trirutile O$_{6}$Ta$_{2}$V, F incorporated on the O sublattice (F$_\text{O}$) (site 2 of 2), 1 in 24
functional: r2SCAN+D3(BJ)
remark: not the ground state
ΔE$_{sub}$: 0.79 eV

AlO$_{4}$W (C2/m), Mg incorporated on the W sublattice (MgW), 25% Mg
functional: TPSSh
total spin moment m$_{s}$ of the cell: 0.000 μB
highest spin magnetic moment among all atomic sites: 0.003 μB

Co$_{5}$MoRhW (Amm2)
functional: vdW-DF2
magnetic moment per atom: 0.19 μB/atom

Fe$_{2}$GeMn(110) (F$\bar{4}$3m), 6.0 Å film
functional: HSE06 hybrid DFT
magnetic moment per atom: 2.30 μB/atom

NbO$_{5}$Se (P1), neutral missing O atom (VO) (site 5 of 10), 28-atom cell, from the pure elements
functional: GGA-PBEsol
ΔE$_{f}$: 0.25 eV

SnTaTi$_{2}$(110) (P4/mmm), 9.6 Å film
functional: mBEEF
average DOS within approximately ±0.2 eV of the Fermi level: 1.062 states/eV per atom

Sc5RhIn4 (P4/mmm)
functional: MGGAC
remark: doubtful
average DOS within approximately ±0.2 eV of the Fermi level: 0.716 states/eV per atom

Ga3AlAs3Sb (R3m), neutral Sb vacancy (next to 3 Al and 1 Ga), 48-atom cell
functional: GGA-PBEsol
calculated energy separation between the highest filled and lowest empty states: 0.000 eV